Calculated properties

non-crystalline InGaZnO₄, Ga atom (with a share of the trapped electrons; neighbours O at 1.88, 1.89 and 1.91 Å; nearest metal In at 2.79 Å; 3.29 Å from the defect) at interstitial H (charge -1; as a hydroxyl; nearest metals Ga at 2.6 Å, Zn at 2.6 Å, Zn at 2.8 Å, In at 2.9 Å and In at 3.1 Å) / r²SCAN ΔSCF (remark: not checked against measurements; a learned potential made the glass; metals trap two of the electrons, and in HSE06 such forms are almost never as stable as charge +1; without the cell's charged background, about 0.2 eV higher per unit of positive charge) / gallium 2p core-level binding energy minus its mean value in the film without defects -0.50 eV